First-principles data

Q: What does DFT (PBEsol) give for Ni2YSi2 (I4/mmm) (remark: not checked against measurements)?
A: The EPC constant λ is 0.420, the transport electron-phonon coupling constant λ_tr along a is 0.474, the transport electron-phonon coupling constant λ_tr along c is 0.471 and the Allen-Dynes logarithmic average phonon frequency is 21.1 meV.

Task: estimate the r2SCAN+rVV10 result for an O atom (bonded to C and Si, and to Mo of the surface) of intact adsorbed SiMe3(OMe) on 0.5 ML O(3-fold hollow)/Mo(110)-(2×1) (adsorption density 0.89 nm⁻²) (remark: at best metastable, as a reacted form is lower).
Answer: d(O–C) 1.44 Å, d(O–Si) 1.73 Å, O–Mo bond length to the surface 2.47 Å and Δz above the uppermost heavy atom of the adsorbate-free surface 1.2 Å

Q: What does DFT (PBEsol) give for the silicon adatom on the C40 VSi2(11-20) face terminated by both silicon and vanadium (bulk-terminated, minimum-surface-energy termination) (remark: the same calculation in r2SCAN missed its lab check on pure metals' adatoms; this ideal face wouldn't be stable in equilibrium)?
A: The diffusion barrier E_m along [001] is 1.52 eV and the diffusion barrier E_m perpendicular to [001] is 0.96 eV.

Task: estimate the rev-vdW-DF2 result for the reaction Ti(CH3CH(CH3)O)(NH2)* → Ti(CH3CH(CH3)OH)(NH)* on N/Ti-terminated TiN(100) (remark: this method puts whole depositions too far uphill).
Answer: reaction energy with each species adsorbed separately 1.85 eV

Task: estimate the rev-vdW-DF2 in Quantum ESPRESSO on VASP's geometries result for a bilayer of α-In2Se3 (fourfold side up) on α-In2Se3 (fourfold side down) midway between AbBcA BaCcB and AbBcA CbAaC stacking (stacking listed bottom to top, anions in uppercase) (remark: not checked against measurements; a layer's own planes slip at some shifts, so it may keep its form only by symmetry; sensitive to the choice of valence shells).
Answer: stacking energy with respect to AbBcA BaCcB 20.96 meV per unit cell

Task: estimate the PBE0-D3(BJ)//ωB97X-D3(BJ) result for gas-phase NH2⁺ formation via e⁻ + SiF3(NH2) → SiF3 + NH2⁺ + 2e⁻ (remark: not checked against measurements).
Answer: thermochemical onset at 0 K 15.99 eV

Q: What does r2SCAN on r2SCAN+rVV10 geometries give for an O atom (bonded to O and Si of the surface) of reacted atomic O (turned into HO2 (with OH from the slab, on Si)) on α-cristobalite SiO2(101) with 4.9 single silanols per nm² (coverage 0.61 per nm²) (remark: other products may be lower)?
A: The initial-state Bader charge of O (no core hole) is -0.80 e.

Task: estimate the DFT (r2SCAN) result for a peroxide O-O dimer (self-trapped holes, defect charge +2) in amorphous In-Ga-O (2:1 In:Ga) (on atoms up to a few Å from a valence-band-edge O atom initially bound to In (2.06 Å), In (2.10 Å) and In (2.28 Å)) (remark: a learned potential made the glass; not checked against measurements, and a related check on crystals missed; one site in one model).
Answer: E_CBM - E(2+/0) 1.19 eV and E(2+/0) - E_VBM 0.18 eV